Computed values

When an O atom (of a hydroxyl; neighbours Zn at 1.91 Å (which has 4 O), In at 2.26 Å (4 O); H at 0.977 Å; 0.98 Å from the defect) at interstitial H (charge -1; as a hydroxyl; nearest metals Zn at 2.3 Å, Ga at 2.3 Å, In at 2.6 Å, In at 2.8 Å and In at 2.8 Å) in amorphous InGaZnO4 of low density (4.75 g/cm³) is calculated with r2SCAN (remark: not checked against measurements; a learned potential made the glass; it may ionize in a larger cell; metals trap two of the electrons, and in HSE06 such forms are almost never as stable as charge +1; includes a lasting rearrangement of the glass; without the cell's charged background, about 0.2 eV higher per unit of positive charge; with the core hole its sign may differ), the ΔEB(O 1s, initial state) with respect to the pristine-film O average is -0.53 eV and the O 1s binding energy shift in the initial-state approximation, relative to the same atom without the defect is -0.15 eV. When an O atom (bonded to 3 Ga; 4.00 Å from the defect) at interstitial H (charge -1; as a hydroxyl; nearest metals Zn at 2.5 Å, Ga at 2.6 Å, Zn at 2.6 Å, Zn at 2.6 Å and Zn at 2.6 Å) in Ga-Zn-O in the amorphous phase (Ga:Zn at. ratio 1:1) is calculated with r2SCAN (remark: not checked against measurements; a learned potential made the glass; it may ionize in a larger cell; metals trap two of the electrons, and in HSE06 such forms are almost never as stable as charge +1; includes a lasting rearrangement of the glass; without the cell's charged background, about 0.2 eV higher per unit of positive charge; with the core hole its sign may differ), the ΔEB(O 1s, initial state) with respect to the pristine-film O average is 0.06 eV and the O 1s binding energy shift in the initial-state approximation, relative to the same atom without the defect is -0.19 eV.